First-principles data

r2SCAN on HSE06 geometries gives N on O's site next to interstitial Cu in monoclinic HfO2 (P21/c) (charge +1, spin 1/2, on the O site with 3 Hf at a mean 2.08 Å, about C1 symmetry, nucleus: O with 1 Cu at 1.95 Å and 3 Hf at 2.15 to 2.19 Å, 1.95 Å from the atom with the most spin, mean of 2 alike) a quadrupole coupling eQVzz/h of ¹⁷O of -3.20 MHz and a net spin on the atom (in its Voronoi cell) of 0.109 electrons.
r2SCAN on HSE06 geometries predicts that Ta in an interstitial position in α-alumina (charge -1, spin 1, about C1 symmetry, nucleus: O with 4 Al at 1.83 to 1.98 Å, 3.28 Å from the atom with the most spin) (remark: this charge is never the stable one; the ground state is unsure) has a quadrupole coupling eQVzz/h of ¹⁷O of 2.09 MHz and a net spin on the atom (in its Voronoi cell) of 0.026 electrons.